{"compound": "densified glassy SiO2", "system": "one N2 molecule, single-cell bottleneck in a ring containing 9 silicon and 9 oxygen atoms, center-to-nearest-atom distance 2.12 Å in the pristine glass, closest approach 2.42 Å between N and O", "method": "transition-state theory on r2SCAN+rVV10", "remark": "not checked against measurements; the glass is a bond-switching model; uncertain by an order of magnitude or more; a real film may be far more permeable", "log10 of the permeability in mol/(m s Pa) (that cell's, dilute gas, 25 °C)": -50.8, "log10 of the permeability in mol/(m s Pa) (that cell's, dilute gas, 200 °C)": -37.8, "log10 of the permeability in mol/(m s Pa) (that cell's, dilute gas, 400 °C)": -31.2, "log10 of the permeability in mol/(m s Pa) (that cell's, dilute gas, 900 °C)": -24.4}
{"compound": "methyl-terminated OSG (SiCOH) with Me/Si ≈ 0.67 (Si27C18O45H54 cell)", "system": "one CH4 molecule, single-cell bottleneck, center-to-nearest-atom distance 2.17 Å in the pristine glass, closest gas–glass approach 2.23 Å between H and H", "method": "transition-state theory on r2SCAN+rVV10", "remark": "not checked against measurements; the glass is a bond-switching model; uncertain by an order of magnitude or more; a real film may be far more permeable", "log10 of the permeability in mol/(m s Pa) (that cell's, dilute gas, 25 °C)": -17.3, "log10 of the permeability in mol/(m s Pa) (that cell's, dilute gas, 200 °C)": -16.1, "log10 of the permeability in mol/(m s Pa) (that cell's, dilute gas, 400 °C)": -15.4}
{"compound": "hydrogen-free silicon oxycarbide glass with 9 atomic percent carbon (simulated as Si42C10O64)", "system": "one H2O molecule, single-cell bottleneck in a ring containing 7 silicon and 7 oxygen atoms, center-to-nearest-atom distance 2.28 Å in the pristine glass, closest approach 1.88 Å between H and O", "method": "transition-state theory on r2SCAN+rVV10", "remark": "not checked against measurements; the glass is a bond-switching model; may hold only below about 10^1 Pa; for the intact gas, which may also react with the glass; uncertain by an order of magnitude or more; a real film may be far more permeable", "log10 of the permeability in mol/(m s Pa) (that cell's, dilute gas, 25 °C)": -18.5}
{"compound": "FSG (SiOF) with 7 at.% F (modeled as Si36F8O68)", "system": "one Ne atom", "method": "transition-state theory on r2SCAN+rVV10", "remark": "not checked against measurements; the glass is a bond-switching model; uncertain by an order of magnitude or more; a real film may be far more permeable; in some cells the top is approximate, as no saddle converged", "log10 of the permeability in mol/(m s Pa) (dilute gas, 25 °C, median over 5 cells)": -16.6, "log10 of the permeability in mol/(m s Pa) (dilute gas, 200 °C, median over 5 cells)": -15.5, "log10 of the permeability in mol/(m s Pa) (dilute gas, 400 °C, median over 5 cells)": -14.9, "log10 of the permeability in mol/(m s Pa) (dilute gas, 900 °C, median over 5 cells)": -14.2}